First-principles data

When the reaction O-H* + Hf(OtBu)4 → O-Hf(OtBu)3* + tBuOH (Hf(OtBu)4 = tetrakis(tert-butoxo)hafnium) at a full inhibitor layer of (dimethylamino)trimethylsilane (bound by SiMe3(NMe2) + H* → SiC3H9* + C2H7N; 2.5 per nm²), less one molecule per cell, on amorphous HfO₂ with 6.7 OH/nm² (lateral cell area: 1.19 nm²) is calculated with optB88-vdW//r2SCAN+rVV10 (remark: not checked against measurements; crowded by its periodic images; one patch of a glass that a learned potential made), the activation barrier relative to the adsorbed state is 1.55 eV.
We ran HSE06-D3(BJ)//r2SCAN+rVV10 on the reaction SiCl3CH3(g) → SiCl2CH3* + Cl* (dissociative adsorption) at two neighbouring atoms of a step's edge (bare Si and bare Si) on otherwise H-covered 4H-SiC(000-1) with bilayer steps (2.62 nm² cell) (remark: r2SCAN+rVV10 missed its lab check on barriers; a barrierless path may exist; a higher saddle may lie on the way; a spin crossing wasn't calculated; a structure isn't fully relaxed) and found that its Ea from the adsorbed state is 0.34 eV and its effective energy barrier (largest climb from any state to any later state on the path) is 0.34 eV.
We ran r2SCAN+rVV10 on the reaction Hf(OiPr)4 → Hf(OiPr)3* + OiPr* (Hf(OiPr)4 = tetraisopropoxohafnium) on bare (110) face of tungsten (lateral cell area: 1.48 nm²) (remark: this method missed its lab check on barriers; a lower path may exist) and found that its activation barrier relative to the adsorbed state is 0.53 eV and its apparent activation energy relative to the separated reactants is -3.48 eV.
When the ligand transfer F* + AlH(CH3)2 → H* + AlF(CH3)2, which hands H to a top Zr atom (originally bonded to 6 F) on β-ZrF4(100) (1.54 nm² cell) is calculated with r2SCAN+rVV10 (remark: this method missed its lab check on barriers; a higher saddle may lie on the way; a lower path may exist), the Ea from the adsorbed state is 0.60 eV, the ETS relative to the separated reactants is -1.24 eV, the activation energy of the reverse reaction, measured from the adsorbed products is 0.33 eV and the overall activation energy with desorption included, taken as the largest climb from any state to a later one is 2.35 eV.
When the reaction O-H* + RuCpEt(CO)2 → O-RuEt(CO)2* + CpH (RuCpEt(CO)2 = dicarbonyl(cyclopentadienyl)(ethyl)ruthenium) on amorphous SiO2 with 4.1 OH per nm² (1.45 nm² cell) is calculated with optB88-vdW//r2SCAN+rVV10 (remark: r2SCAN+rVV10 missed its lab check on barriers; one patch of a glass that a learned potential made; the adsorbed and transition states count from slightly different forms of the surface; the reference surface relaxed to a lower form; the slab has a lower form), the activation barrier relative to the adsorbed state is 1.45 eV.
When the reaction O-H* + Ru(EtCp)(dmpd) → O-Ru(dmpd)* + EtCpH (Ru(EtCp)(dmpd) = (2,4-dimethylpentadienyl)(ethylcyclopentadienyl)ruthenium) on Cu2O(100) with 5.6 bridging OH per nm² (a model of copper's native oxide) (1.43 nm² cell) is calculated with HSE06-D3(BJ)//r2SCAN+rVV10 (remark: r2SCAN+rVV10 missed its lab check on barriers; a higher saddle may lie on the way; crowded by its periodic images), the activation barrier relative to the adsorbed state is 2.13 eV.
When the reaction Ru(CO)3(tmm·H)* + H2 → RuH(CO)3* + tmm·H2 on amorphous Al₂O₃ (7.2 OH per nm²) with Ru(tmm)(CO)₃ chemisorbed as O-Ru(CO)₃(tmm·H)* via H transfer from O-H* to the tmm ligand (lateral cell area: 1.11 nm²) is calculated with r2SCAN+rVV10 (remark: not checked against measurements; one patch of a glass that a learned potential made; the precursor's own reaction is doubtful; the slab has a lower form), the activation barrier relative to the adsorbed state is 1.40 eV, the apparent activation energy relative to the separated reactants is 1.28 eV, the energy of the adsorbed products relative to the separated reactants is -0.52 eV, the reaction energy from the separated reactants to the separated products is 1.13 eV, the reaction energy from the separated reactants to the separated products, with the surface annealed is -0.58 eV and the by-product desorption energy is 1.66 eV.
When the etch step *NH2 + *NH → *N + NH3(g) (NH3 forming from NH2 and a neighbouring NH; once the site has reacted with 3 HF) on clean AlN(101̄0) surface (lateral cell area of 0.93 nm²) is calculated with HSE06-D3(BJ)//r2SCAN+rVV10 (remark: not checked against measurements; the initial surface may have a lower form), the Ea is 3.22 eV and the activation energy of the reverse reaction, measured from the adsorbed products is 0.36 eV.